formula; symmetry; functional; net spin magnetization [T]
Sc2MnIn; P4/mmm; r2SCAN+SOC; 0.42